Compound & Symmetry & Method & θ_D from elastic constants [K] \\
\hline
PbGaPt10 & Pmmm & r²SCAN & 209.6 \\